DFT results

At the r²SCAN+SOC level, Ag5Ir8Rh in Amm2, orthorhombic (remark: doubtful: it includes the strain energy of another functional's geometry) shows an energy of mixing ΔE_mix (reference states: Ir4Rh3 and Ir4Ag3, both in space group I4/mmm) of 63.32 meV/atom. According to rev-vdW-DF2, Ag2Ir4Rh in Cmcm, orthorhombic (remark: doubtful: it includes the strain energy of another functional's geometry) has an energy of mixing ΔE_mix (reference states: Ir4Rh3 and Ir4Ag3, both in space group I4/mmm) of 112.4 meV/atom. At the r²SCAN+SOC level, AgIr4Rh2 in Amm2, orthorhombic (remark: doubtful: it includes the strain energy of another functional's geometry) shows an energy of mixing ΔE_mix (reference states: Ir4Rh3 and Ir4Ag3, both in space group I4/mmm) of 113.5 meV/atom.